- Hf4TiMoSi4 (No. 83): vdW-DF-C09 (remark: doubtful: it includes the strain energy of another functional's geometry) energy of mixing from Hf5MoSi4 and Ti5MoSi4 in the P4/m structure -11.59 meV/atom